Calculated properties

r2SCAN meta-GGA run on Li2Sc3Pt3(0001) in P63/mcm finished: work function = 3.32 eV
band alignment in G0W0 (on r²SCAN's bands) run on Sr3ZrO5 in I4/mcm, (100) surface (remark: a learned potential puts a cut that couldn't be used 0.11 J/m² lower; the crystal distorts in a learned potential) finished: ionisation energy by G0W0 at the most stable face = 3.21 eV, electron affinity by G0W0 at the most stable face = -1.50 eV
r2SCAN meta-GGA run on YZrRu2(2 1 0) in P4/mmm finished: work function = 3.50 eV
HSE06 hybrid DFT run on zinc-blende AlAs in F-43m finished: theoretical least direct gap = 2.93 eV, theoretical band gap with spin-orbit coupling = 1.98 eV [measured: smallest direct gap = 3.02 eV, band gap = 2.17 eV (300 K, indirect)]
a search for surface states (r²SCAN) run on pyrite-type RuS2 finished: theoretical semilocal surface band gap = 0.64 eV
r2SCAN meta-GGA run on Pr2MgGe2 in P4/mbm finished: formation energy = -0.85 eV per atom
r2SCAN meta-GGA run on Li4Ge2Si3O12 in R-3c finished: formation energy = -2.44 eV per atom
r2SCAN meta-GGA run on Pt3SnBi2 in Cmcm finished: bulk modulus = 123 GPa
r²SCAN+rVV10 run on SrRuP in P4/nmm finished: volume = 24.0 Å³ per atom
r2SCAN meta-GGA run on ThTaN3 in Pnma finished: net magnetic moment = 0.00 μB per atom
r2SCAN meta-GGA run on TaZn2 in P63/mmc finished: adsorption energy of F by r2SCAN = -1.934 eV
r²SCAN+rVV10 run on NaCHN4·H2O in Pmma finished: bulk modulus = 30 GPa
r²SCAN+rVV10 run on Nb5Pd2 in Fmmm finished: net magnetic moment = 0.00 μB per atom
r2SCAN meta-GGA run on ilmenite NiTiO3 in R-3 finished: mean surface energy of the equilibrium shape = 1.231 J/m², flatness of the equilibrium shape = 1.42, elongation of the equilibrium shape = 1, sphericity of the equilibrium shape = 0.92, formation energy of a 5 nm particle = -2.376 eV per atom
r2SCAN meta-GGA run on CuMg2GaSe4 in I-42m finished: formation energy = -0.99 eV per atom
r2SCAN meta-GGA run on LaY3Mn4Si4 in P4mm finished: formation energy = -0.65 eV per atom
r2SCAN meta-GGA run on Hf3O(21-31) in R-3c finished: surface energy = 2.18 J/m²
r2SCAN meta-GGA run on Sr2VCl6 in P21/c (remark: the magnetic order is undecided) finished: net magnetic moment = 0.33 μB per atom
r²SCAN+U run on Lu15Cu16WO48 in Cm finished: volume = 10.8 Å³ per atom
r²SCAN+rVV10 run on HAsO3 in P21/c finished: depth of the self-trapped hole's level = 3.82 eV, hole self-trapping energy = 1.477 eV
r2SCAN meta-GGA run on D023 MnPd3 in I4/mmm finished: shear modulus = 55 GPa, Young's modulus = 149 GPa
r2SCAN meta-GGA run on BaCu2Ga(10-17) in R-3m finished: work function = 2.74 eV
derived from r²SCAN, and from the RPA on the lowest face (on RPBE's orbitals, with r²SCAN's relaxation) run on alpha-MoSi2 finished: ratio of shear modulus times atomic spacing to surface energy by the RPA = 18.1
r²SCAN+rVV10 run on YSbSe3 in Pnma, neutral Sb vacancy, Sb-rich finished: formation energy = 2.55 eV